The (S_Ge–O_i) defect complex in Ge (at the measured lattice, charge 0, atom: S with 3 Ge at 2.32 to 2.41 Å and 1 O at 2.91 Å, part of the defect) was studied in r²SCAN ΔSCF (remark: such values missed their lab check, which had only other elements; one k-point can split like atoms by about 0.3 eV), where its ΔEB(S 2p) relative to S_Ge (q = 0) equals -0.12 eV, its S 2p initial-state CLS vs. S_Ge (q = 0) equals -0.21 eV and its final-state contribution to the S 2p core-level shift relative to S on the Ge site in charge state 0 equals 0.09 eV.
interstitial oxygen in amorphous In2O3 (at a site where it rests at charge 0 as a peroxide ion, with O bonded to In at 2.22 Å, In at 2.28 Å, In at 2.34 Å, and O bonded to In at 2.15 Å, In at 2.51 Å, Fermi level at the conduction band minimum, against ½O2) was studied in r²SCAN (remark: a learned potential made the glass; not checked against measurements, and a related check on crystals missed; one site in one model), where its energy required to form the defect in charge state 0 equals 0.24 eV and its energy required to form the defect in charge state -2 equals -0.25 eV.
Within RPBE//rev-vdW-DF2, Si2Cl6(ads) → 2 SiCl3(ads) on Mo3Si(110) with Si termination (remark: only an estimate, as no saddle converged) is found to have an apparent activation barrier, referenced to the gas-phase reactant of 1.62 eV.
Within r²SCAN on HSE06 geometries, the (Al_Ti–V_O) defect complex in rutile TiO2 (space group No. 136) (charge +2, spin 1/2, about C1 symmetry, nucleus: O with 2 Ti at 1.89 to 2.07 Å and 1 Al at 1.90 Å, 2.57 Å from the atom with the most spin) (remark: in a test radical the isotropic part was over 25% off the all-electron value) is found to have an isotropic hyperfine interaction with the oxygen-17 nucleus of -10.1 MHz and an electron–nuclear dipolar coupling constant T for ¹⁷O (A∥ = A_iso + 2T) of -8.58 MHz.
the surface reaction CCHCCHO_ads → CCHO_ads + CHC_ads over Mo(321) was studied in harmonic transition-state theory on r²SCAN+rVV10//rev-vdW-DF2 (remark: the same calculation in rev-vdW-DF2 missed its lab check on barriers), where its base-10 logarithm of the forward reaction rate constant in s⁻¹ at 200 °C equals 8.5, its base-10 logarithm of the forward reaction rate constant in s⁻¹ at 300 °C equals 9.3, its base-10 logarithm of the forward reaction rate constant in s⁻¹ at 400 °C equals 9.9 and its log10 of the reverse rate constant in s⁻¹ at 300 °C, per site at unit coverages equals 1.1.
Within RPBE on r²SCAN+rVV10 geometries, one Fe atom on defect-free freestanding single-layer 1H-WSe2 (remark: not checked against measurements; the saddle is unconfirmed; assumes that the spin changes freely) is found to have a trans-sheet penetration energy barrier measured from the as-landed position of 0.88 eV.
Within optB88-vdW//rev-vdW-DF2, the reaction Al(CH3CH(CH2)CH3)2(Cp)* → Al(CH3CH(CH2)CH3)(Cp)* + CH3CH(CH2)CH3* on Al-terminated Al3Ti(110) (remark: the same calculation in rev-vdW-DF2 missed its lab check; the path may rise further; only an estimate, as no saddle converged) is found to have an Ea from the adsorbed reactant of 0.75 eV and an apparent activation barrier, referenced to the gas-phase reactant of -0.25 eV.
Within r²SCAN, wz-ZnO with a cation-site Be concentration of 25% (no applied stress, one SQS realization with cell contents Zn36Be12O48) (remark: not checked against measurements) is found to have an a lattice parameter of 3.097 Å and a lattice constant c of 4.990 Å.
GaMe2(OiPr) adsorbed on α-cristobalite SiO2(101) with 4.9 single silanols per nm² (molecular adsorbate, areal density 0.61 nm⁻²) was studied in r²SCAN+rVV10, where its Bader charge on the adsorbate (net, positive for electron loss) equals 0.06 e and its vacuum level shift ΔE_vac due to adsorption equals -0.38 eV.
Within HSE, an O atom (bonded to 3 Hf at 1.99 to 2.14 Å; 2.0 Å into the amorphous HfO2 from the interface) in a stack of HfO2 on GaAs(110) (remark: one small model of the interface) is found to have a ground-state intrinsic atomic orbital (IAO) charge on the oxygen atom of -0.73 e.
a (0001)-cut slab of B4 (wurtzite, P63mc) GaN with 3 cationic layers and vacuum on both sides (2×2 supercell, 3 F⁻ adsorbed on the positive surface and as many H⁺ on the negative surface per 35 Å² cell) was studied in LDA on r²SCAN+rVV10 geometries (remark: not checked against measurements; rough, as the bare film leaves this phase), where its HF adsorption energy per pair of charges placed on the faces, relative to the clean slab (negative if exothermic) equals -2.558 eV.
P substituting for one Si atom in the top layer of the Co/Si-terminated CoSi2(110) surface was studied in rev-vdW-DF2 (remark: this method missed its lab check on pure metals), where its energy change on replacing one silicon atom with phosphorus drawn from gaseous PH3 less 3/2 H2, the removed atom going to solid silicon equals -0.69 eV and its segregation energy ΔE_seg referenced to a like site 3.8 Å beneath the surface (negative values favour this site) equals -0.49 eV.
An O atom (bonded to 1 Ga and 3 Zn; 2.92 Å from the defect) at interstitial H (charge -1; as a hydroxyl; nearest metals Zn at 2.3 Å, Zn at 2.4 Å, Ga at 2.6 Å, Ga at 2.6 Å and Ga at 2.9 Å) in amorphous gallium-zinc oxide (1:2 Ga:Zn) was studied in LAK on r²SCAN geometries (remark: such values missed their lab check; a learned potential made the glass; metals trap two of the electrons, and in HSE06 such forms are almost never as stable as charge +1), where its ¹⁷O NMR quadrupolar coupling parameter C_Q equals -2.65 MHz.
HfCl4 adsorbed on bare iridium(111) (lateral cell area: 1.02 nm²) was studied in rev-vdW-DF2//r²SCAN+rVV10 (remark: this method missed its lab check on desorption), where its molecular ΔE_ads (negative for binding) equals -1.74 eV.
The reaction EtSH → SEt* + H* (by S-H scission; EtSH = ethanethiol) on bare copper(111) (lateral cell area: 0.88 nm²) was studied in r²SCAN+rVV10, where its S–H separation at the saddle point for the bond that breaks equals 1.68 Å, its lower limit of the transition-state imaginary frequency equals 929 1/cm and its ZPE contribution to the energy of the transition state measured from the separated reactants equals -0.13 eV.
Cu_i in InSb (each chemical potential set to the energy per atom of the pure element) was studied in HSE (remark: an unsure finite-size correction; a lower state may be missing; not checked against measurements), where its E_form (EF at midgap) equals 0.75 eV, its thermodynamically stable charge state at EF = E_VBM + Eg/2 equals 1 e and its defect formation energy ΔHD,q (q = +1, EF = EV) equals 0.56 eV.
Within DFT-LDA, polar orthorhombic (Pca21) ZrO2 with Ce on 6.25% of the cation sites ((111) film at -3% biaxial strain, one quasi-random Zr30Ce2O64 cell, lowest unconstrained path found for polarization reversal in 32 formula units) (remark: not checked against measurements; the path passes a structure below both polar states) is found to have a polarisation switching barrier of 2.1 meV per formula unit.
Within ωB97M-V//PBE0-D3(BJ), the gas-phase reaction Al(C2H5)2Cp → AlCp + CH3CH2CH2CH3 (remark: not checked against measurements) is found to have a molar reaction enthalpy at 298 K of 15.2 kJ/mol.
the gas-phase dissociative ionization e⁻ + GaH3(OMe2) → GaH3 + Me2O⁺ + 2 e⁻ was studied in r²SCAN-D4//ωB97X-D3(BJ) (remark: not checked against measurements), where its thermochemical threshold Eth(0 K) equals 10.15 eV.
a freestanding (-111)-oriented monoclinic Hf0.5Zr0.5O2 (P21/c) thin film with a thickness of 5 cation layers (alternating Hf/Zr layers, coverage of 3 NH3 per 44 Å² surface cell on each side) was studied in r²SCAN on r²SCAN+rVV10 geometries (remark: not checked against measurements; sensitive to the arrangement of H), where its magnitude of the vacuum potential step across the slab equals 0.02 eV.
Within ωB97M-V/SMD//B3LYP-D4, the third intermediate in the aqueous cleavage of the Si-N bond of Si(NH2)2F-NHSiH3 (a cluster model of silicon nitride) by H2O2 (keeping its O-O bond) (3 further explicit waters, etchant at 1 mol/L, associative path; at this point: adduct) is found to have a Wiberg bond order between the central Si and the leaving N of 0.73, an IAO partial charge of the central Si of 1.81 e, an intrinsic atomic orbital (IAO) charge of the departing nitrogen of -1.17 e and a new-bond Si–O Wiberg index of 0.68.
Off-center N on the Al site in Ni5Al3 (space group No. 65) (Al(2b) site, setting with a < b) was studied in GGA-PBEsol (remark: not checked against measurements), where its formation energy relative to the most stable N site in the extreme Ni-rich limit, where a native defect has zero formation energy equals 0.35 eV, its formation energy relative to the most stable N site in the extreme Al-rich limit, where a native defect has zero formation energy equals 0.92 eV and its defect formation energy relative to the lowest-energy N site, with chemical potentials halfway between their extremes equals 0.64 eV.
As on Sn's site in rutile SnO2 (space group P42/mnm) (charge +1) was studied in r²SCAN, where its avg. Bader charge (6 O sites, 1.9 Å from defect center) equals -1.22 e, its avg. Bader charge (2 Sn sites, 3.2 Å from defect center) equals 2.57 e, its avg. Bader charge (4 O sites, 3.6 Å from defect center) equals -1.28 e and its avg. Bader charge (3 Sn sites, 3.7 Å from defect center) equals 2.57 e.
The reaction Al* + 3 F* + HCOOH(g) → Al vacancy + AlF2(HCOO)(g) + HF(g) at a top Al atom (originally bonded to 3 F and 3 O) on fluorinated α-Al2O3(0001), with 10.2 F per nm² (in a rebuilt form of the surface, 1.37 nm² cell) was studied in ωB97M-V//r²SCAN+rVV10 (remark: r2SCAN+rVV10 missed its lab check on which materials etch; the starting site has a lower form; the surface has many rebuilt forms, and lower ones may exist), where its overall ΔE per removed atom equals 4.24 eV.